Computed values

Q: What does r2SCAN shifted to the HSE06 gap give for monoclinic sodium heptafluoroniobate in C2/c, monoclinic?
A: The refractive index n (λ → ∞) is 1.51, the high-frequency dielectric constant is 2.27, the refractive index at 589 nm is 1.52, the Δn(λ → ∞) is 0.024, the birefringence (λ = 589 nm) is 0.025 and the Abbe number Vd is 59.

Task: estimate the r2SCAN meta-GGA result for rhombohedral Eu3O6Tc in R-3, rhombohedral.
Answer: minimum Tc–O interatomic distance 2.02 Å and minimum Eu–O interatomic distance 2.33 Å

Q: What does r2SCAN meta-GGA give for monoclinic LiMnO6Os in C2, monoclinic?
A: The formation enthalpy is -1.49 eV per atom.

Task: estimate the r2SCAN meta-GGA result for monoclinic ordered LaNiIn0.5Al0.5 in Cm, monoclinic.
Answer: interband contribution to ε2 at 0.5 eV 44, interband contribution to ε2 at 0.75 eV 39, interband contribution to ε2 at 1 eV 30, interband contribution to ε2 at 1.25 eV 28, interband contribution to ε2 at 1.5 eV 24 and interband contribution to ε2 at 2 eV 19

Q: What does HSE06 hybrid DFT give for NaLiPb2Cl6 in R3?
A: The theoretical smallest direct band-gap energy Eg,dir is 5.22 eV, the theoretical Eg (with SOC) is 4.06 eV and the theoretical direct band gap with SOC is 4.17 eV.

Q: What does r2SCAN meta-GGA give for tetragonal Fe5ScTi4 in P4/mmm, tetragonal?
A: The volume per atom is 13.1 Å3/atom.

Q: What does r2SCAN+rVV10 give for rhombohedral AuIrTe2 in R-3m, rhombohedral?
A: The volume per atom is 26.8 Å3/atom.

Q: What does r2SCAN meta-GGA give for La3Pd4Zn2 in C2/m?
A: The interband contribution to ε2 at 0.5 eV is 77, the interband contribution to ε2 at 0.75 eV is 49, the interband contribution to ε2 at 1 eV is 35, the interband contribution to ε2 at 1.25 eV is 26, the interband contribution to ε2 at 1.5 eV is 20 and the interband contribution to ε2 at 2 eV is 11.

Task: estimate the r2SCAN meta-GGA result for tetragonal InPd3Pt4 in I4/mmm, tetragonal.
Answer: total magnetic moment per atom 0.10 μB per atom

Task: estimate the r2SCAN+U+rVV10 result for rhombohedral Cl6Li2Mo in R-3, rhombohedral.
Answer: minimum Mo–Cl interatomic distance 2.40 Å and minimum Li–Cl interatomic distance 2.53 Å

Task: estimate the r2SCAN meta-GGA result for Ca2Ir4ZnGa3 in P-4m2.
Answer: plasma energy 3.36 eV, square root of the mean-square Fermi velocity 4.62 ×10⁵ m/s, λ × ρ0 22.3 ×10⁻¹⁶ Ω m², smallest principal plasma frequency 2.33 eV, maximum Drude plasma frequency 3.78 eV and ρλ product along the best axis 18.2 ×10⁻¹⁶ Ω m²

Task: estimate the r2SCAN meta-GGA result for VMo3Ga2C2 in P3m1.
Answer: average interband dielectric loss factor ε″ over the 800–2500 nm band 33

Q: What does r2SCAN meta-GGA give for cubic Ga12La4Pt in Im-3m, cubic?
A: The number of 5d electrons per lanthanum atom in filled states is 2.5, the centroid of the occupied La 5d PDOS (EF = 0) is -2.52 eV, the number of 4f electrons per lanthanum atom in filled states is 0.2, the centroid of the occupied La 4f PDOS (EF = 0) is -1.47 eV, the number of 5d electrons per platinum atom in filled states is 8.9 and the centroid of the occupied Pt 5d PDOS (EF = 0) is -3.49 eV.

Task: estimate the r2SCAN meta-GGA result for monoclinic Cu2InSn2 in C2/c, monoclinic.
Answer: theoretical Eg (with SOC) 0.00 eV

Task: estimate the r2SCAN meta-GGA result for rhombohedral Ca3S8Y5 in R-3m, rhombohedral.
Answer: unscreened plasma energy of the conduction electrons 4.51 eV, smallest eigenvalue of the unscreened plasma frequency tensor 4.21 eV, lowest plasmon frequency 2.45 eV, width Δ(ħω) of the transparency band above the plasmon 1.49 eV, plasmonic quality factor −ε1/ε2 at 633 nm 2.2 and solar absorptance αs (opaque) 36 %

Q: What does r2SCAN meta-GGA give for tetragonal Hf4Rh3Zn in I4/mmm, tetragonal?
A: The unscreened plasma energy of the conduction electrons is 3.98 eV, the smallest eigenvalue of the unscreened plasma frequency tensor is 3.76 eV, the lowest plasmon frequency is 14.82 eV, the plasmonic quality factor −ε1/ε2 at 633 nm is 0.23, the solar absorptance αs (opaque) is 42 % and the T_vis of a 10 nm film is 37 %.

Task: estimate the r2SCAN meta-GGA result for orthorhombic Ga2Ge3Sr2 in Cmcm, orthorhombic.
Answer: unscreened plasma energy of the conduction electrons 3.77 eV, smallest eigenvalue of the unscreened plasma frequency tensor 3.07 eV, lowest plasmon frequency 12.93 eV, plasmonic quality factor −ε1/ε2 at 633 nm 0.05, solar absorptance αs (opaque) 40 % and T_vis of a 10 nm film 23 %

Q: What does r2SCAN meta-GGA give for rhombohedral La2Pd6Si in R-3m, rhombohedral?
A: The CIELAB lightness L* is 76, the a* is -2, the CIELAB b* is 0.00 and the metric chroma C*ab is 2.

Q: What does r2SCAN shifted to the HSE06 gap give for triclinic F6HSnTl in P1, triclinic?
A: The refractive index at 589 nm in a direction 50° from the b axis is 1.56, the refractive index at 589 nm in a direction 46° from the b axis is 1.57 and the refractive index at 589 nm for light polarized at 44° to a is 1.59.

Q: What does r2SCAN + spin-orbit coupling give for tetragonal BaLu2O5Pd in P4/mbm, tetragonal?
A: The VB spin splitting is 0.00 meV, the valence-band linear Rashba/Dresselhaus spin-splitting coefficient is 0.00 eV Å, the conduction-band spin splitting Δc is 0.00 meV and the spin-splitting parameter α of the conduction band is 0.00 eV Å.

Task: estimate the HSE06 hybrid DFT result for RbHg2AlSe4 in I222.
Answer: theoretical VBM–CBM gap 2.05 eV

Q: What does r2SCAN+rVV10 give for Rb2Pt3USe6 in Fmmm?
A: The opposite-spin valence band edge below the VBM is 0.42 eV and the fully spin-polarised energy range at the bottom of the conduction band is 0.49 eV.

Q: What does r2SCAN meta-GGA give for NaCuSe3 in C2/c?
A: The volume-normalised absorption cross-section of a small spherical particle in water over 400–700 nm is 19 μm²/μm³ and the volume-normalised absorption cross-section of a small spherical particle in water over 700–1350 nm is 12 μm²/μm³.

Task: estimate the r2SCAN meta-GGA result for orthorhombic Ga2IrMgSr2 in Ibam, orthorhombic.
Answer: PDOS(EF) of strontium 4d orbitals per eV per atom of Sr 0.55, PDOS(EF) of iridium 5d orbitals per eV per atom of Ir 0.56, PDOS(EF) of gallium 4s orbitals per eV per atom of Ga 0.021 and PDOS(EF) of gallium 4p orbitals per eV per atom of Ga 0.60